Si(100)-(2×1), with one NH2 and one H on each dimer, and every NH2 on the same side of the row, surface Si atom (bonded to H and 2 Si, and to C of the adsorbate; 1.6 Å below the adsorbate-free surface's top heavy atom) beside reacted hexafluoroacetylacetone (enol) (inserted into a surface Si-Si bond), coverage 0.85 per nm²
functional: r2SCAN on r2SCAN+rVV10 geometries
remark: other products may be lower
ground-state q_Bader(Si): 1.16 e
QTAIM charge of Si in the presence of the core hole, including the hole's charge: -0.03 e

AlCl on the (100) surface of rhodium
functional: detailed balance with unit sticking on r2SCAN+rVV10//rev-vdW-DF2
remark: the same calculation in rev-vdW-DF2 missed its lab check on binding energies
log₁₀ of the desorption rate coefficient in s⁻¹ at 200 °C: -30.1
log₁₀ of the desorption rate coefficient in s⁻¹ at 300 °C: -22.1
log₁₀ of the desorption rate coefficient in s⁻¹ at 400 °C: -16.5

the aqueous cleavage of the In-O bond of In(OH)2(H2O)-OSn(OH)3 (a cluster model of an oxide of In, Ga, Zn or Sn, such as IGZO or ITO) by oxalic acid, 3 further explicit waters, etchant at 1 mol/L, a path on which the metal first binds the new group
functional: PBE0-D3(BJ)/SMD//B3LYP-D4
remark: this method missed its lab check; no saddle was found, so a constrained structure stands in for it; includes the metal's uptake of water; the metal may hold too few waters; forms with a further bridge, which can be much lower, were left out
Gibbs free energy of TS2 (In–O bond formation) relative to the separated reactants at 25 °C: -78.1 kJ/mol

near-interface V_Si at SiO2/relaxed Si0.75Ge0.25(001), 7.9 Å into the Si0.75Ge0.25 from interface 1, at a site bonded to 1 Ge + 3 Si
functional: TASK
remark: one site in one model; the defect moves or rebonds away from this site; the same calculation in HSE06 missed its lab check
0/-1 trap level above the Si0.75Ge0.25 valence band edge: 0.26 eV
-1/-2 trap level above the Si0.75Ge0.25 valence band edge: 0.60 eV

α-quartz SiO2(0001) with 9.7 F per nm², after replacing 0.7 O per nm² by 2 F each, reaction O(surface) + F2(g) → 2 F(surface) + 1/2 O2(g), 1.44 nm² cell
functional: HSE06//r2SCAN+rVV10
remark: not checked against measurements
ΔE_r averaged over coverage from 0 to this value: -3.81 eV

one boron atom on suspended monolayer 1H-WS2 with a single top-side sulfur vacancy, at the transition state for passing through
functional: HSE06-D3(BJ) on r2SCAN+rVV10 geometries
remark: bonds of the sheet break open
total m_spin: 1 μB
theoretical gap between the highest occupied and lowest unoccupied states at Γ for a sheet supercell of 80 atoms: 1.17 eV

aqueous conversion of [Ga(C2H3N3)2(OH)(H2O)3]²⁺ (octahedral, singlet, ligand bound by 2 ring N, protonated at ring N ×2) to [Ga(C2H3N3)2(OH)(H2O)2]²⁺ (trigonal bipyramidal, singlet, ligand bound by 2 ring N, protonated at ring N ×2), balanced by liquid water; ligand, in any protonation state: 1,2,4-triazole
functional: ωB97M-V/SMD//B3LYP-D4 with no outer waters
remark: not checked against measurements
ΔG°(25 °C): 10.0 kJ/mol

polar Pca2₁ Hf0.5Zr0.5O2 containing Lu on 6.25% of cation sites together with compensating O-site vacancies on 1.56% of O sites, clamped to the polar phase's (111) plane at -2% biaxial strain, in its own lowest orientation, one quasi-random Hf15Zr15Lu2O63 cell
functional: r2SCAN+rVV10
remark: not checked against measurements
smallest pseudocubic lattice constant: 5.026 Å
intermediate edge length of the pseudocubic cell: 5.055 Å
long-axis lattice parameter of the pseudocubic cell: 5.205 Å